Computed values

## Σ57 (445)[1-10] symmetric tilt grain boundary in fcc Al
GGA-PBEsol results
remark: the same calculation in r2SCAN missed its lab check
GB energy: 0.385 J m-2

## isolated system of one neutral technetium atom and one neutral palladium atom, lowest state found, impact parameter b = 0, vs. Ecm
scalar-relativistic LDA results
remark: not checked against measurements
closest-approach distance at 1000 eV: 0.689 Å
closest-approach distance at 3000 eV: 0.4903 Å